DFT results

| Compound | Symmetry | Case | Functional | m*_DOS (holes, G0W0) [m_e] |
|---|---|---|---|---|
| Be8Ge8BiP15 | #1 | start: r²SCAN, carriers: holes | G0W0 from r2SCAN, with spin-orbit coupling where it matters, at 300 K | 0.58 |